Simulation summary

We ran LAK on r²SCAN geometries on an O atom (bonded to 4 Zn; 2.65 Å from the defect) at an O vacancy (charge +2; the missing O was bonded to 2 In and 2 Zn; nearest metals In at 2.4 Å, In at 2.4 Å, Zn at 2.5 Å, Zn at 2.5 Å and Zn at 2.8 Å) in indium zinc oxide (amorphous, 1 In per 2 Zn) (remark: such values missed their lab check; a learned potential made the glass; includes a lasting rearrangement of the glass) and found that its ¹⁷O quadrupolar coupling constant C_Q is -1.39 MHz.

When an O atom (bonded to 2 In, 1 Ga and 1 Zn; 3.13 Å from the defect) at an O vacancy (charge 0; the missing O was bonded to 3 In and 1 Ga; nearest metals In at 1.7 Å, In at 2.3 Å, Ga at 2.5 Å, Ga at 2.8 Å and In at 2.8 Å) in amorphous phase of In-Ga-Zn-O with 2:3:1 cation stoichiometry is calculated with LAK on r²SCAN geometries (remark: such values missed their lab check; a learned potential made the glass), the ¹⁷O quadrupolar coupling constant C_Q is -3.49 MHz.

We ran LAK on r²SCAN geometries on an O atom (bonded to 2 Ga and 1 Zn; 3.29 Å from the defect) at an O vacancy (charge +2; the missing O was bonded to 1 Ga and 3 Zn; nearest metals Zn at 2.3 Å, Zn at 2.8 Å, Zn at 3.3 Å, Zn at 3.3 Å and Zn at 3.6 Å) in amorphous Ga-Zn oxide (Ga:Zn = 1:2) (remark: such values missed their lab check; a learned potential made the glass; includes a lasting rearrangement of the glass) and found that its ¹⁷O quadrupolar coupling constant C_Q is 4.09 MHz.

When an O atom (bonded to 2 Ga and 1 Zn; 3.62 Å from the defect) at an O vacancy (charge 0; the missing O was bonded to 2 Ga and 1 Zn; nearest metals Ga at 1.5 Å, Ga at 1.6 Å, Zn at 2.4 Å, Zn at 3.1 Å and Ga at 3.2 Å) in gallium zinc oxide (amorphous, 2 Ga per 1 Zn) is calculated with LAK on r²SCAN geometries (remark: such values missed their lab check; a learned potential made the glass), the ¹⁷O quadrupolar coupling constant C_Q is 5.52 MHz.

When an O atom (bonded to 4 In; 2.61 Å from the defect) at interstitial H (charge +1; as a hydroxyl; nearest metals Zn at 2.4 Å, In at 2.6 Å, Zn at 2.7 Å, In at 2.7 Å and In at 2.8 Å) in indium zinc oxide (amorphous, 5 In per 1 Zn) is calculated with LAK on r²SCAN geometries (remark: such values missed their lab check; a learned potential made the glass), the ¹⁷O quadrupolar coupling constant C_Q is 3.38 MHz.

When an O atom (bonded to 3 Ga and 1 Zn at 1.83 to 2.21 Å) in gallium zinc oxide (amorphous, 1 Ga per 1 Zn) (defect-free, quenched sample 3) is calculated with r2SCAN (remark: such values missed their lab check; a learned potential made the glass; the sign means little, as η is near 1), the ¹⁷O quadrupolar coupling constant C_Q is -3.02 MHz and the quadrupolar asymmetry parameter η_Q is 0.93.

When an O atom (bonded to 4 In; 2.71 Å from the defect) at interstitial H (charge -1; as a hydroxyl; nearest metals In at 2.1 Å, In at 2.4 Å, In at 2.4 Å, In at 2.7 Å and In at 2.8 Å) in indium gallium oxide (amorphous, 2 In per 1 Ga) is calculated with LAK on r²SCAN geometries (remark: such values missed their lab check; a learned potential made the glass; the structure isn't a minimum in HSE06; it may ionize in a larger cell; metals trap two of the electrons, and in HSE06 such forms are almost never as stable as charge +1), the ¹⁷O quadrupolar coupling constant C_Q is 2.52 MHz.

When an O atom (bonded to 2 In and 1 Zn; 3.61 Å from the defect) at interstitial H (charge +1; as a hydroxyl; nearest metals In at 2.5 Å, In at 2.5 Å, In at 2.8 Å, In at 3.0 Å and In at 3.3 Å) in amorphous phase of In-Ga-Zn-O with 4:1:1 cation stoichiometry is calculated with LAK on r²SCAN geometries (remark: such values missed their lab check; a learned potential made the glass), the ¹⁷O quadrupolar coupling constant C_Q is 4.07 MHz.

When an O atom (bonded to 1 In and 2 Ga; 2.76 Å from the defect) at interstitial H (charge -1; as H on metal; nearest metals Ga at 1.7 Å, In at 1.9 Å, Ga at 3.0 Å, Ga at 3.3 Å and In at 3.3 Å) in amorphous In-Ga oxide (In:Ga = 1:2) is calculated with LAK on r²SCAN geometries (remark: such values missed their lab check; a learned potential made the glass; usually not the lowest form at this charge), the ¹⁷O quadrupolar coupling constant C_Q is 4.67 MHz.

We ran HSE06 on r²SCAN geometries on an O atom (bonded to 2 Ga and 1 Zn at 1.87 to 2.04 Å) in amorphous phase of In-Ga-Zn-O with 1:4:1 cation stoichiometry (defect-free, quenched sample 5) (remark: such values missed their lab check; a learned potential made the glass) and found that its ¹⁷O quadrupolar coupling constant C_Q is -3.54 MHz.

We ran r2SCAN on an O atom (bonded to 3 Ga at 1.81 to 1.94 Å) in a-Ga₂O₃ (defect-free, quenched sample 5) (remark: such values missed their lab check; a learned potential made the glass) and found that its ¹⁷O quadrupolar coupling constant C_Q is -5.70 MHz and its quadrupolar asymmetry parameter η_Q is 0.77.

When an O atom (bonded to 3 In and 1 Ga; 3.02 Å from the defect) at interstitial H (charge -1; as a hydroxyl; nearest metals Ga at 2.5 Å, In at 2.6 Å, In at 2.6 Å, Ga at 2.6 Å and In at 3.1 Å) in amorphous phase of In-Ga-Zn-O with 3:1:1 cation stoichiometry is calculated with HSE06 on r²SCAN geometries (remark: such values missed their lab check; a learned potential made the glass; metals trap two of the electrons, and in HSE06 such forms are almost never as stable as charge +1; the sign means little, as η is near 1), the ¹⁷O quadrupolar coupling constant C_Q is -3.57 MHz.

When an O atom (bonded to 2 Ga and 2 Zn; to 1 Ga and 2 Zn without the defect; 2.68 Å from the defect) at an O vacancy holding two H (charge 0; as two H on metals; the missing O was bonded to 4 Zn; nearest metals Zn at 2.0 Å, Zn at 2.1 Å, Zn at 2.4 Å, Zn at 2.8 Å and Zn at 2.9 Å) in gallium zinc oxide (amorphous, 1 Ga per 5 Zn) is calculated with r2SCAN (remark: such values missed their lab check; a learned potential made the glass; includes a lasting rearrangement of the glass), the ¹⁷O quadrupolar coupling constant C_Q is 1.78 MHz and the quadrupolar asymmetry parameter η_Q is 0.44.

When an O atom (bonded to 1 Ga and 2 Zn; 3.06 Å from the defect) at an O vacancy (charge +2; the missing O was bonded to 1 Ga and 3 Zn; nearest metals Zn at 2.2 Å, Zn at 2.3 Å, Zn at 2.3 Å, Ga at 2.7 Å and Zn at 3.2 Å) in amorphous In-Ga-Zn oxide (In:Ga:Zn = 1:1:2) is calculated with HSE06 on r²SCAN geometries (remark: such values missed their lab check; a learned potential made the glass), the ¹⁷O quadrupolar coupling constant C_Q is 4.79 MHz.

We ran HSE06 on r²SCAN geometries on an O atom (bonded to 3 In and 1 Ga at 1.99 to 2.38 Å) in amorphous In-Ga oxide (In:Ga = 1:1) (defect-free, quenched sample 8) (remark: such values missed their lab check; a learned potential made the glass) and found that its ¹⁷O quadrupolar coupling constant C_Q is 1.59 MHz.

We ran LAK on r²SCAN geometries on an O atom (bonded to 1 In and 3 Zn; 3.58 Å from the defect) at interstitial H (charge -1; as a hydroxyl; nearest metals Zn at 2.5 Å, In at 2.5 Å, Zn at 2.6 Å, In at 2.7 Å and Zn at 2.7 Å) in indium zinc oxide (amorphous, 1 In per 3 Zn) (remark: such values missed their lab check; a learned potential made the glass; it may ionize in a larger cell; metals trap two of the electrons, and in HSE06 such forms are almost never as stable as charge +1) and found that its ¹⁷O quadrupolar coupling constant C_Q is -1.92 MHz.